formula & space group & method & result \\
\hline
Pb$_{2}$MnPaS$_{5}$ & Cmc2$_{1}$, orthorhombic & r²SCAN & electrons per atom (filled shells, Pa 5f) 1.8; band centre from the valence band top (filled shells, Pa 5f) -1.41 eV; electrons per atom (filled shells, S 3p) 4.7; band centre from the valence band top (filled shells, S 3p) -3.69 eV \\
MgMnV(PO$_{4}$)$_{2}$F$_{2}$ & P$\bar{1}$, triclinic & r²SCAN+U & hole mass (at 15° from a) 1.0 m_e; hole mass (along [1−1−1]) 1.7 m_e \\
Zn2PdO4 & Imma & r²SCAN shifted to the HSE06 gap & refractive index at 589 nm (along a) 2.53; refractive index at 589 nm (along b) 2.66; refractive index at 589 nm (along c) 2.62 \\
KNa5Se3 & Cmcm & HSE06 & calculated least direct gap 2.89 eV; calculated band gap with spin-orbit coupling 2.78 eV \\
YPt$_{9}$In$_{2}$ & P4/mmm, tetragonal & r²SCAN & field gradient Vzz (Y) -0.03 ×10²¹ V/m²; field gradient Vzz (In) -0.27 ×10²¹ V/m²; field gradient's asymmetry (In) 0.00; quadrupole coupling size (In) 4.98 MHz; highest NQR line (In) 0.830 MHz \\
La$_{3}$Mg$_{2}$Pt$_{3}$In & Amm2, orthorhombic & r²SCAN & mean Bader charge (La) 1.44 e; mean Bader charge (Mg) 1.40 e; mean Bader charge (Pt) -2.33 e; mean Bader charge (In) -0.13 e \\
Zr$_{2}$NiPdCu$_{2}$Ga$_{2}$ & P$\bar{4}$m2, tetragonal & r²SCAN & quadrupole coupling size (Ni) 0.729 MHz; highest NQR line (Ni) 0.364 MHz; field gradient Vzz (Pd) -0.19 ×10²¹ V/m²; field gradient's asymmetry (Pd) 0.00; quadrupole coupling size (Pd) 2.97 MHz; highest NQR line (Pd) 0.890 MHz \\
LiMgIrO$_{4}$ & Imma, orthorhombic & r²SCAN & electron mass (along b) 3.8 m_e; electron mass (along a) 12 m_e \\
RbCrGe$_{2}$Cl$_{8}$ & P$\bar{3}$, trigonal & r²SCAN+U+rVV10 & energy above hull 37 meV/atom; density 3.08 g/cm³ \\
Na2CaZrSe4 & P2/m & HSE06 & calculated least direct gap 1.41 eV; calculated band gap with spin-orbit coupling 1.34 eV \\
NiFe(BO$_{3}$)$_{2}$ & R$\bar{3}$, rhombohedral & r²SCAN+U & interband ε2 (3 eV) 2.6; interband ε2 (5 eV) 2.4 \\
Sc$_{8}$MnAl$_{2}$ & Immm, orthorhombic & r²SCAN with spin–orbit coupling & spin magnetisation 0.09 T \\